{"formula": "ZrHfGe2Sb2", "sg": "No. 99", "xc": "optB86b-vdW", "average DOS within approximately ±0.2 eV of the Fermi level [states/eV per atom]": 0.351}
{"formula": "AgSnGaF6", "sg": "P3", "case": "+3% biaxial strain in the (0001) plane, other dimensions held", "xc": "LDA", "theoretical E_gap [eV]": 3.29}
{"formula": "SrAuZn2Sn", "sg": "No. 44", "xc": "r2SCAN", "theoretical E_gap [eV]": 0.00}
{"formula": "Ca4Sn6AlZn", "sg": "No. 1", "xc": "HISS", "theoretical E_gap [eV]": 0.00}